Simulation summary

DFT-PBEsol gives SrGaN [P4/nmm] (remark: without LO-TO splitting) a maximum zone-center phonon frequency (no LO-TO splitting) of 680 1/cm.

DFT-HSE06 gives CsKNaSb [No. 164] (-4.5% uniaxial strain parallel to [11-20]) a computed bandgap of 0.9 eV.

DFT-PBEsol predicts that CrCoSe2 [No. 162] (remark: doubtful) has a speed of sound (shear waves, polycrystal) of 2.300 km/s and a Debye temperature from elastic wave velocities of 306.0 K.

DFT (LDA) gives Pb3Ge2Sn [No. 44] a Debye temperature from elastic wave velocities of 170.4 K.

HSE06+D3(BJ) gives LuSbI6 [No. 5] ((001) plane strained biaxially by +2%, remaining dimensions unchanged) (remark: without LO-TO splitting) a maximum zone-center phonon frequency (no LO-TO splitting) of 162 1/cm.

DFT (LDA) gives PdAuZn [No. 107] a D(E) averaged from about 0.2 eV below to about 0.2 eV above EF of 0.281 states/eV per atom and a ⟨vF⟩ of 9.198 10⁵ m/s.

DFT (LDA) predicts that AgZn2AlSe4 [No. 121] has a reciprocal of the direction-averaged inverse hole effective mass of 0.248 mₑ.

DFT-r2SCAN gives Al2B3As3Sb2 [No. 44] (at a pressure of 16 GPa) an average volume per atom of 17 A^3/atom.

PET-MAD-S 1.6 (machine-learned potential) predicts that half-Heusler TiPtGe [F-43m] (+3% biaxial strain in the (110) plane) has a strain-induced change in total energy of 24.32 meV atom⁻¹ and an average in-plane stress (tensile positive) of 7.005 GPa.

As measured, Cu2ZnSnSe4 (kesterite, I-4) at ambient pressure has a band gap of 1.0 eV (approximate value). DFT-HSE06 gives kesterite Cu2ZnSnSe4 [No. 82] (at a pressure of 6 GPa) a computed lowest direct band-gap energy E_dir of 0.986 eV.

DFT-HSE06 gives CuAgCoBr4 [I-4] (+3% uniaxial strain along [110], other dimensions held) a softest optical mode frequency at q = 0 (negative if unstable) of 36.02 1/cm.

DFT-r2SCAN predicts that CaMgCu [P4/nmm] has an intrinsic resistivity at 300 K of 9 uOhm cm.